Calculations on rock salt cesium iodide with DFT (LDA) yield a VRH shear modulus G of 5.17 GPa, a Young's modulus (Voigt–Reuss–Hill average) of 13.81 GPa, a C11 of 36.77 GPa, a C12 of 2.76 GPa, a C44 of 1.63 GPa and a Poisson's ratio (Voigt–Reuss–Hill average) of 0.337. As measured, CsI (CsCl type, Pm-3m) has a shear modulus of 7.3 GPa and a Poisson's ratio of 0.26. As measured, CsI (cubic, Pm-3m) has a Young's modulus of 18 GPa (polycrystal, 293 K).
Calculations on Li₂TaNbO₆ (R3, rhombohedral) with MACE-MPA-0 (machine-learned potential) yield a VRH shear modulus G of 68.54 GPa, a Young's modulus (Voigt–Reuss–Hill average) of 169.3 GPa, a C11 of 196.9 GPa, a C12 of 51.73 GPa, a C13 of 62.25 GPa and a C33 of 213.3 GPa.
Calculations on MgZnSc₂Al₂O₈ (Imm2, orthorhombic) with SevenNet-l3i5 (machine-learned potential) yield a VRH shear modulus G of 77.71 GPa, a Young's modulus (Voigt–Reuss–Hill average) of 200.8 GPa, a maximum zone-centre phonon frequency ω_max of the modelled cell of 656.5 cm-1, a mixing energy relative to MgZnAl₄O₈ and MgZnSc₄O₈ in the F4̄3m structure of 50.54 meV/atom, a Poisson's ratio (Voigt–Reuss–Hill average) of 0.292 and a polycrystalline longitudinal sound velocity of 8.239 km/s.
Calculations on CaSn₃SeS₃ (P4/mmm, tetragonal) with DFT (r2SCAN) yield a VRH shear modulus G of 31.78 GPa, a Young's modulus (Voigt–Reuss–Hill average) of 80.51 GPa, a maximum zone-centre phonon frequency ω_max of the modelled cell of 216.8 cm-1 and a mixing energy relative to CaSn₃Se₄ and CaSn₃S₄ in the Pm3̄m structure of 12.86 meV/atom.
With DFT (PBEsol), we obtain for InGaAlAs3 (P3m1) a VRH shear modulus G of 34.34 GPa, a Young's modulus (Voigt–Reuss–Hill average) of 87.47 GPa, a C11 of 115.9 GPa, a C12 of 41.53 GPa and a C13 of 34.36 GPa.
With MACE-MPA-0 (machine-learned potential), we obtain for CuAg₃I₄ (P4̄3m, cubic) a VRH shear modulus G of 7.18 GPa, a Young's modulus (Voigt–Reuss–Hill average) of 19.90 GPa, a maximum zone-centre phonon frequency ω_max of the modelled cell of 115.8 cm-1 and a mixing energy relative to CuI and AgI in the F4̄3m structure of 4.071 meV/atom.
With PET-OMAD-S (machine-learned potential), we obtain for Zr3CN2 (P-3m1) a VRH shear modulus G of 144.3 GPa, a Young's modulus (Voigt–Reuss–Hill average) of 357.9 GPa, a C11 of 413.0 GPa, a C12 of 127.3 GPa, a C13 of 150.4 GPa and a C33 of 380.8 GPa.
With PET-OMat-S (machine-learned potential), we obtain for TaAsP (C2/m) a VRH shear modulus G of 76.90 GPa and a Young's modulus (Voigt–Reuss–Hill average) of 192.6 GPa.